With r²SCAN+rVV10, we obtain for RuIrSe4 in P2_1/c a ΔE_f of -0.42 eV atom⁻¹.
Calculations on Fe3VN4 in P-43m with DFT (PBEsol) yield a shear modulus G of 38 GPa and an E of 110 GPa.
With r2SCAN meta-GGA, we obtain for CaSn8 in R-3m a calculated energy gap of 0.00 eV.
With r²SCAN+U, we obtain for YMnInO5 in Pnma a net magnetization of 0.38 μ_B/atom.
With r²SCAN+rVV10, we obtain for In4As2Se3 in Cc a ρ of 5.47 g/cm3, a ΔE vs. competing phases of 3 meV atom⁻¹ and a cohesive energy E_c of 3.29 eV atom⁻¹.
With r²SCAN+rVV10, we obtain for NbRuWTe6 in P-1 a ΔE_f of -0.34 eV atom⁻¹.
With r2SCAN meta-GGA, we obtain for NaRuO3 in R-3c a largest atom-resolved magnetic moment of 1.29 Bohr magnetons, a magnetization of 0.00 T and an energy by which FM order is favored over the best competing order of -171 meV per magnetic atom.
With r2SCAN meta-GGA, we obtain for ScMg3W6Si8 in P1 a shear modulus G of 85 GPa and an E of 219 GPa.